orthorhombic Nb₂Pt₅Al [Pmmm] by GGA-PBEsol → formation energy per atom -0.55 eV per atom
trigonal Li₃YAs₂ [P3̄m1] by HSE → elastic Debye temperature θD 438.1 K